First-principles data

Task: estimate the PBEsol result for orthorhombic W5V3 [Cmmm, orthorhombic].
Answer: E_form -0.08 eV per atom

Task: estimate the r2SCAN result for tetragonal Lu2FeO4 [I4/mmm, tetragonal] (remark: doubtful).
Answer: E_form -2.76 eV per atom

Task: estimate the r2SCAN result for L12 Cu3Ag [Pm-3m].
Answer: E_form 0.10 eV per atom

Q: What does r2SCAN give for monoclinic La2Fe2CSi2 [C2/m, monoclinic]?
A: The E_form is -0.52 eV per atom.

Q: What does r2SCAN give for tetragonal TaCuGa2 [P4/mmm, tetragonal]?
A: The E_form is -0.20 eV per atom.

Q: What does WC give for cubic VTaMoIr [F-43m, cubic]?
A: The E_form is -0.33 eV per atom.

Q: What does MS1 give for rhombohedral Ga7PAs2Sb4 [R3m, rhombohedral] (remark: doubtful: it includes the strain energy of another functional's geometry)?
A: The E_form is -0.19 eV per atom.

Task: estimate the PBEsol result for rhombohedral Ga6AlAs6Sb [R3m, rhombohedral].
Answer: E_form -0.28 eV per atom

Task: estimate the PET-OMat-S (machine-learned potential) result for tetragonal Au8Ag [I4/mmm, tetragonal].
Answer: E_form -0.02 eV per atom

Task: estimate the LDA result for HfVSi [P4/nmm] (remark: doubtful: it includes the strain energy of another functional's geometry).
Answer: E_form -0.76 eV per atom

Task: estimate the LAK result for Ca2HfTiO6 [I4/m] (remark: doubtful: it includes the strain energy of another functional's geometry).
Answer: E_form -3.59 eV per atom

Task: estimate the PET-OMAD-S (machine-learned potential) result for rhombohedral Cd7STe6 [R3m, rhombohedral].
Answer: E_form -0.39 eV per atom